Computed values

- CuNiO(SO4) (C2/c, No. 15): r2SCAN+U net magnetization 0.0 μB/atom
- strontium chromium osmium oxide Sr2CrOsO6 (R-3, No. 148): r2SCAN theoretical density 7.19 g/cc, energy above the convex hull of competing phases -79 meV per atom, cohesive energy 5.65 eV per atom
- rubidium magnesium arsenide RbMgAs (P4/nmm, No. 129): r2SCAN average volume per atom 29 Å^3/atom
- magnesium beryllium nitride MgBe2N2 (I4/mcm, No. 140): HSE06 calculated minimum direct energy gap 3.96 eV